DFT results

[vdW-DF2] Hf-Mn-In compound Hf₂MnIn in P4/mmm: formation energy = -0.13 eV atom⁻¹
[PET-MAD-S 1.6+D3(BJ) (machine-learned potential)] Ga6Al2Se5S3 in P3m1: formation energy = -0.78 eV atom⁻¹
[DFT (r2SCAN)] iron bismuth oxide (FeBiO₄) in I4₁md (remark: doubtful: a missing or small moment may come from starting with too little spin, or none): formation energy = -1.18 eV atom⁻¹
[vdW-DF-cx] La-Pd-Li compound La₄Pd₃Li in Pmm2 (remark: doubtful: it includes the strain energy of another functional's geometry): formation energy = -0.51 eV atom⁻¹
[r²SCAN+rVV10] In2Ga3Al3P8 in P3m1 (remark: doubtful: it includes the strain energy of another functional's geometry): formation energy = -0.52 eV atom⁻¹
[SevenNet-0 (machine-learned potential)] K2TlAs in Amm2: formation energy = -0.37 eV atom⁻¹
[DFT (r2SCAN)] Zr-Ru-Co compound Zr₅Ru₄Co in P4/mmm (remark: doubtful: it includes the strain energy of another functional's geometry): formation energy = -0.61 eV atom⁻¹
[DFT (r2SCAN)] V-Mo-Ir compound V₄MoIr₅ in P4/mmm: formation energy = -0.52 eV atom⁻¹
[revTPSS] ordered PdGe₀.₅Si₀.₅ in Pmc2₁ (remark: doubtful: it includes the strain energy of another functional's geometry): formation energy = -0.54 eV atom⁻¹
[DFT (PBEsol)] La-Ga compound La₅Ga₃ in P6₃/mcm (remark: doubtful: it relaxed to a cell whose proportions differ from the given one's by over 8%): formation energy = -0.40 eV atom⁻¹
[r²SCAN+rVV10+SOC] PSnF₇ in P-1: formation energy = -2.73 eV atom⁻¹
[DFT (PBEsol)] calcium vanadium selenide (CaVSe₃) in Pnma: formation energy = -1.10 eV atom⁻¹